Computed values

With r2SCAN+rVV10, we obtain for thorium germanate (ThGeO<sub>4</sub>) in I4<sub>1</sub>/a, tetragonal a net magnetization of 0.00 μ_B/atom.
With r2SCAN+rVV10, we obtain for Na<sub>2</sub>GeSe<sub>3</sub> in Cmc2<sub>1</sub>, orthorhombic a net magnetization of 0.00 μ_B/atom.
Calculations on RbSn<sub>2</sub>I<sub>2</sub>F in P-3m1, trigonal with r2SCAN+rVV10 yield a net magnetization of 0.00 μ_B/atom.
With HSE06+D3, we obtain for MgSnSb<sub>2</sub>Br<sub>4</sub> in P3m1, trigonal a net magnetization of 0.00 μ_B/atom.
With r2SCAN+rVV10, we obtain for Hg2Sb3Br in C2/c a net magnetization of 0.00 μ_B/atom.
With r²SCAN, we obtain for ruthenium tetraphosphide (RuP<sub>4</sub>) in C2/c, monoclinic a net magnetization of 0.00 μ_B/atom.
With r2SCAN+rVV10, we obtain for CaCuBeSi<sub>2</sub> in I-4m2, tetragonal a net magnetization of 0.00 μ_B/atom.
Calculations on LiGe in I4<sub>1</sub>/a, tetragonal with r²SCAN yield a net magnetization of 0.00 μ_B/atom.
With r²SCAN, we obtain for Cs<sub>2</sub>SnBiAs in C2/m, monoclinic a net magnetization of 0.00 μ_B/atom.
With r2SCAN+rVV10, we obtain for TlCuMgTe<sub>2</sub> in I-4m2, tetragonal a net magnetization of 0.00 μ_B/atom.
With r2SCAN+rVV10, we obtain for zinc phosphorus triselenide (Zn<sub>2</sub>P<sub>2</sub>Se<sub>6</sub>) in R-3, rhombohedral a net magnetization of 0.00 μ_B/atom.
Calculations on CoLiO₂ in P3̄m1 with r2SCAN+U yield a net magnetization of 0.00 μ_B/atom.
Calculations on Mg2PdB2 in R-3m with r²SCAN yield a net magnetization of 0.00 μ_B/atom.
Calculations on LiGe<sub>2</sub>S in P-3m1, trigonal with HSE06 yield a net magnetization of 0.00 μ_B/atom.
Calculations on strontium telluride (SrTe) in P6<sub>3</sub>/mmc, hexagonal with r²SCAN yield a net magnetization of 0.00 μ_B/atom.
Calculations on MoSi in P4/nmm, tetragonal with r²SCAN yield a net magnetization of 0.00 μ_B/atom.
With r2SCAN+D4, we obtain for scandium iodide (ScI<sub>3</sub>) in P6<sub>3</sub>/mmc, hexagonal a net magnetization of 0.00 μ_B/atom.
Calculations on Ag<sub>3</sub>PbSI<sub>3</sub> in R3m, rhombohedral with r²SCAN yield a net magnetization of 0.00 μ_B/atom.
Calculations on ScMo6S8 in R-3 with r2SCAN+rVV10 yield a net magnetization of 0.00 μ_B/atom.
With r2SCAN+rVV10, we obtain for CoCu<sub>2</sub>AgAu<sub>7</sub>O<sub>2</sub> in P3m1, trigonal a net magnetization of 0.00 μ_B/atom.
Calculations on cubic barium zirconate in Pm-3m, cubic with r2SCAN+rVV10 yield a net magnetization of 0.00 μ_B/atom.
Calculations on barium tetraborate (BaB<sub>4</sub>O<sub>7</sub>) in P2/c, monoclinic with r²SCAN yield a net magnetization of 0.00 μ_B/atom.
With r2SCAN+rVV10, we obtain for NaLaSnSe<sub>4</sub> in P2<sub>1</sub>, monoclinic a net magnetization of 0.00 μ_B/atom.
Calculations on Nb<sub>5</sub>GaSn<sub>2</sub> in I4/mcm, tetragonal with r²SCAN yield a net magnetization of 0.00 μ_B/atom.
With r²SCAN, we obtain for CaPdHg<sub>2</sub>In<sub>2</sub> in Pmma, orthorhombic a net magnetization of 0.00 μ_B/atom.
With r2SCAN+rVV10, we obtain for lithium tetrafluoroaluminate (LiAlF<sub>4</sub>) in C2/c, monoclinic a net magnetization of 0.00 μ_B/atom.
With rev-vdW-DF2, we obtain for BiIrTe in R3 a net magnetization of 0.00 μ_B/atom.
Calculations on ScPtZn in Cmcm with r²SCAN yield a net magnetization of 0.00 μ_B/atom.
With r²SCAN, we obtain for Mg<sub>2</sub>AgAu in Fm-3m, cubic a net magnetization of 0.00 μ_B/atom.
With r2SCAN+rVV10, we obtain for Na<sub>2</sub>MgSnTe<sub>4</sub> in I-42m, tetragonal a net magnetization of 0.00 μ_B/atom.
Calculations on CaAg<sub>5</sub>P in I4/mmm, tetragonal with r²SCAN yield a net magnetization of 0.00 μ_B/atom.
With r²SCAN, we obtain for Ba<sub>2</sub>Nb<sub>2</sub>O<sub>7</sub> in Cmc2<sub>1</sub>, orthorhombic a net magnetization of 0.00 μ_B/atom.